1. Pca2_1 ZrO2 (011) slab in vacuum (10 cation layers), polar axis c, bare: r2SCAN+rVV10 (remark: this method missed its lab check; it may have no barrier to the lower form; only metastable) change from the bulk in the spacing between cation layers 7 and 8 (counted from the polarization's positive face) -6.2 %, change from the bulk in the spacing between cation layers 8 and 9 (counted from the polarization's positive face) 11.7 %, change from the bulk in the spacing between cation layers 9 and 10 (counted from the polarization's positive face) -17.1 %
2. CoSi2(111) (bare, Si-Co-Si termination), O atom (bonded to C and Ti, and to Si of the surface; one of 3 alike) of intact adsorbed Ti(OMe)4, coverage 0.91 per nm²: r2SCAN ΔSCF on r2SCAN+rVV10 geometries (remark: its lab check passed, but had no case like this) core-level O 1s binding energy (from the Fermi level, calibrated to one measured line) 532.83 eV
3. fluorinated monoclinic HfO2(-111), with 18.3 F per nm², O atom (bonded to H and C; donating an H bond to F) of intact adsorbed EtCOOH, coverage 0.76 per nm²: r2SCAN on r2SCAN+rVV10 geometries (remark: the surface is metastable, as it has a lower form; a bond of the surface opens) Bader charge of O (ground state) -1.21 e, Bader charge of O (with the core hole, counting its charge) -0.71 e, adsorbate's gain of Bader electrons with the core hole (which overstates the charge transfer) 0.13
4. amorphous indium gallium zinc oxide with an atomic ratio of In:Ga:Zn = 5:1:6, Zn atom (bonded to 4 O at 1.91 to 2.15 Å), defect-free, quenched sample 6: LAK on r2SCAN geometries (remark: such values missed their lab check; a learned potential made the glass) quadrupole coupling C_Q of ⁶⁷Zn 27.3 MHz
5. polar orthorhombic (Pca21) Hf0.5Zr0.5O2 with Ti on 12.5% of the cation sites, (001) film at -2% biaxial strain, one quasi-random Hf14Zr14Ti4O64 cell, uniform polarization reversal with oxygen crossing the cation planes, through Pbcm: r2SCAN+rVV10 mean travel of the anions relative to the cations 0.664 Å, effective charge of an anion over its travel -1.96 e
6. adsorbate-free GaN(10-10), ordered monolayer of the carboxylic acid C19H38O2 (R-COOH → RCOO* + H*, R = octadecyl, H* on a surface anion), 3.04 molecules per nm², 1 per cell: r2SCAN+rVV10 on rev-vdW-DF2 geometries (remark: not checked against measurements) reaction energy per molecule (from the uncoated surface and the gas, negative if favourable) -5.08 eV
7. O/Ir(111) at θ = 1/4 ML, fcc hollow sites, (2×2), band of the symmetric C-H stretch of CH2 bonded to C and Ir (one mode per cell) at the reacting site after the step Ru(EtCp)2 → C14H17Ru* + H* (Ru(EtCp)2 dissociates at a C-H bond of an ethyl's CH3), 1.0 nm² cell: rev-vdW-DF2 (remark: the product may have lower forms) mean length of the stretching bonds 1.104 Å
8. amorphous indium gallium zinc oxide with an atomic ratio of In:Ga:Zn = 4:1:1, Zn atom (bonded to 5 O; to 4 O without the defect; 2.70 Å from the defect) at interstitial H (charge -1; as a hydroxyl; nearest metals Zn at 2.4 Å, In at 2.5 Å, Zn at 2.7 Å, In at 2.8 Å and In at 3.0 Å): r2SCAN meta-GGA (remark: not checked against measurements; a learned potential made the glass; it may ionize in a larger cell; metals trap two of the electrons, and in HSE06 such forms are almost never as stable as charge +1; without the cell's charged background, about 0.2 eV higher per unit of positive charge; with the core hole its sign may differ) initial-state Zn 1s binding-energy shift (relative to its element's mean in the defect-free film) -0.27 eV, initial-state Zn 1s binding-energy shift (relative to the same atom without the defect) -0.33 eV
9. oxidation of the silicon model compound Si(SiH3)(OH)2–H at the Si–H bond with ClO⁻ in water, 3 further explicit waters, etchant at 1 mol/L, multistep oxidation: ωB97M-V/SMD//B3LYP-D4 (remark: this method missed its lab check; only the oxidant's O transfer was searched, and its Cl transfer may be much faster) gas-phase electronic part of the Gibbs energy barrier at 25 °C -76.2 kJ/mol, continuum solvation part of the Gibbs energy barrier at 25 °C 69.9 kJ/mol, zero-point part of the Gibbs energy barrier at 25 °C 13.4 kJ/mol, thermal enthalpy part of the Gibbs energy barrier at 25 °C -4.6 kJ/mol, entropic (-TΔS) part of the Gibbs energy barrier at 25 °C 64.5 kJ/mol
10. amorphous Ga-Zn-O with Ga:Zn = 1:2, Zn atom (bonded to 4 O; 3.77 Å from the defect) (the higher in shift of 2 such) at an O vacancy with one H 3.8 Å away (charge -1; as H on metal; the missing O was bonded to 2 Ga and 1 Zn; the metals nearest to the vacant site are Zn at 1.7 Å, Ga at 1.8 Å, Zn at 2.1 Å, Zn at 2.4 Å and Zn at 2.8 Å): r2SCAN meta-GGA (remark: not checked against measurements; a learned potential made the glass; metals trap two of the electrons, and in HSE06 such forms are almost never as stable as charge +1; without the cell's charged background, about 0.2 eV higher per unit of positive charge; with the core hole its sign may differ) initial-state Zn 1s binding-energy shift (relative to its element's mean in the defect-free film) 0.22 eV, initial-state Zn 1s binding-energy shift (relative to the same atom without the defect) 0.16 eV
11. amorphous indium gallium zinc oxide with an atomic ratio of In:Ga:Zn = 3:2:1, O atom (of those within 4 Å) whose 1s level changes most at an O vacancy (charge 0): HSE06 ΔSCF on r2SCAN geometries (remark: not checked against measurements; a learned potential made the glass; some sites may ionize in a larger cell; some sites aren't minima in HSE06; some sites include a lasting rearrangement of the glass) core-level O 1s binding-energy shift (relative to its element's mean in the defect-free film, mean over 32 sites) -0.09 eV, core-level O 1s binding-energy shift (relative to its element's mean in the defect-free film, lowest of 32 sites) -1.30 eV, core-level O 1s binding-energy shift (relative to its element's mean in the defect-free film, highest of 32 sites) 0.85 eV, scatter (1σ) of the core-level O 1s binding-energy shift (over 32 sites) 0.44 eV, core-level O 1s binding-energy shift (relative to its element's mean in the defect-free film, mean over the 7 sites where it's bonded to 2 In and 1 Ga) -0.06 eV, core-level O 1s binding-energy shift (relative to its element's mean in the defect-free film, mean over the 3 sites where it's bonded to 3 In) -0.31 eV
12. polar orthorhombic (Pca21) ZrO2 with Sc on 12.5% of the cation sites and compensating vacancies on 3.12% of the O sites, (001) film at +2% biaxial strain, one quasi-random Zr28Sc4O62 cell, single domain, axis 1 the long one and 3 along the polarization as counted from fluorite: r2SCAN meta-GGA (remark: not checked against measurements; the polar phase is strongly distorted) elastic constant C11 206 GPa, elastic constant C22 331 GPa, elastic constant C33 349 GPa, elastic constant C23 101 GPa, elastic constant C13 60 GPa, elastic constant C12 52 GPa
13. uncovered (110) surface of TiO2 with the rutile structure, ordered monolayer of the carboxylic acid C12H25NO2 (R-COOH → RCOO* + H*, R = 11-aminoundecyl, H* on a surface anion), 3.49 molecules per nm², 2 per cell: rev-vdW-DF2 (remark: this kind of calculation missed its lab check; sensitive to the slab's thickness; protons moved, so the layer isn't quite the equation's product) monolayer thickness (from the uncoated surface's top atom to the molecules', not counting H) 10.7 Å
14. Al2O3 on (110)-oriented In0.5Ga0.5As, As atom (bonded to 1 Si at 2.34 Å, 1 Ga at 2.54 Å and 1 In at 2.73 Å; bonded to the added Si; 0.6 Å into the In0.5Ga0.5As from the interface) at a Ga dangling bond (backed by three As) with Si in place of the Ga (charge +2; 1.4 Å into the In0.5Ga0.5As from the interface) in a stack: r2SCAN ΔSCF on HSE06 geometries (remark: atoms' shifts narrowly missed their lab check; one small model of the interface; the alloy is an ordered stand-in) core-level As 3d binding-energy shift (relative to the same atom without the defect) 1.01 eV
15. amorphous In-Zn oxide (In:Zn = 5:1), Zn atom (bonded to 4 O; 3.48 Å from the defect) at an O vacancy holding one H (charge +1; as H on metal; the missing O was bonded to 3 In and 1 Zn; nearest metals In at 1.8 Å, In at 2.0 Å, Zn at 2.2 Å, In at 2.4 Å and In at 3.4 Å): LAK on r2SCAN geometries (remark: such values missed their lab check; a learned potential made the glass; includes a lasting rearrangement of the glass) quadrupole coupling C_Q of ⁶⁷Zn -23.9 MHz
16. Si3H8 on Si-precovered (8.9 nm⁻²), Si-terminated Mo3Si(110), 1.35 nm² cell: optB88-vdW//rev-vdW-DF2 (remark: the same calculation in rev-vdW-DF2 missed its lab check on clean surfaces) adsorption energy (negative if bound) -0.71 eV
17. the aqueous cleavage of the Ge-Ge bond of Ge(OH)2F-GeH3 (a cluster model of germanium) by water, 3 further explicit waters, in pure water, associative path: PBE0-D3(BJ)/SMD//B3LYP-D4 (remark: this method missed its lab check; a structure keeps a stray imaginary mode) Gibbs energy of the product complex relative to the separated reactants (25 °C) 31.8 kJ/mol
18. HCOOH* → HCO* + OH* on CH3-precovered Ru(0001) (5.9 CH3/nm²), 1.02 nm² cell: harmonic transition-state theory on r2SCAN+rVV10//rev-vdW-DF2 (remark: the same calculation in rev-vdW-DF2 missed its lab check on clean surfaces' barriers; any barrier to entering the layer is left out) log10 of the reaction probability per collision from the gas (300 °C, if the layer doesn't block it) -0.3
19. gas-phase abstraction Pt(MeCp)(CH3)3 + CF3 → Pt(MeCp)(CH2)(CH3)2 + CHF3: ωB97M-V//ωB97X-D3(BJ) (remark: this method missed its lab check on transition metals' reaction enthalpies) reaction enthalpy at 298 K -27.8 kJ/mol, Gibbs energy of reaction at 100 °C and 1 bar -28.0 kJ/mol, Gibbs energy of reaction at 200 °C and 1 bar -28.4 kJ/mol, Gibbs energy of reaction at 300 °C and 1 bar -28.9 kJ/mol, Gibbs energy of reaction at 400 °C and 1 bar -29.5 kJ/mol
20. single Ta atom on unsupported pristine trigonal-prismatic (1H) monolayer MoS2 at 2% equibiaxial tensile strain, where it lands: r2SCAN+rVV10 Bader charge of Ta 1.41 e, Hirshfeld moment of Ta 0.38 μB, net spin moment 1 μB, shortest Ta-S distance 2.24 Å, shortest Ta-Mo distance 2.51 Å
21. surface reaction Al(CH3)3_ads → Al(CH3)2_ads + CH3_ads on Mo(321) with a Br precoverage of 6.3 × 10¹⁴ atoms/cm², 1.11 nm² cell: harmonic transition-state theory on r2SCAN+rVV10//rev-vdW-DF2 (remark: the same calculation in rev-vdW-DF2 missed its lab check on clean surfaces' barriers; may be too fast, as any rise to the separated fragments isn't counted) log10 of the reaction probability per collision from the gas (300 °C, if the layer doesn't block it) -0.8
22. amorphous Ga-Zn-O with Ga:Zn = 2:1, O vacancy with one H 3.6 Å away (charge 0; as H on metal; the missing O was bonded to 2 Ga and 1 Zn; the metals nearest to the vacant site are Ga at 1.6 Å, Ga at 1.8 Å, Zn at 2.1 Å, Ga at 3.2 Å and Ga at 3.3 Å): HSE06 on r2SCAN geometries (remark: not checked against measurements; a learned potential made the glass; this form is never the stable one in HSE06) standard deviation of the whole ESR pattern from In, Ga and H hyperfine splittings 53.4 mT, standard deviation of the whole ESR pattern from In, Ga and H hyperfine splittings (without the nucleus that adds most) 32.3 mT, participation ratio of the spin (as a share of a cell of about 170 atoms) 0.043
23. ordered Mg0.75Cd0.25Te [No. 215], Sb-on-Te substitution (SbTe), an ordered alloy: r2SCAN+rVV10 with HSE06 band edges (remark: a charge may not be stable; this method missed its lab check) highest stable charge 3 e
24. amorphous SiO2 surface with 4.1 OH groups per nm², band of the O-H stretch of hydrogen-bonded OH bonded to Si (one mode per cell) at the reacting site before the step O-H* + (O)2MoCl3* → (O)3MoCl2* + HCl (earlier: MoCl5 binds at O-H and loses Cl as HCl, then the grafted group loses Cl as HCl to another O-H), 1.5 nm² cell: DFT (PBEsol) (remark: one small patch, and a learned potential made the glass) mean length of the stretching bonds 0.990 Å